Simulation summary

| Formula | Symmetry | Theory | Bulk modulus [GPa] |
|---|---|---|---|
| Pd2AuAgSn | P3m1 | PBEsol | 128 |
| NaBaLaCl6 | P3 | MACE-MPA-0 (machine-learned potential) | 33 |
| Sc3Al2GaN6 | P3m1 | PBEsol | 161 |
| In4Al2N5Sb | P3m1 | PET-MAD-S 1.6 (machine-learned potential) | 117 |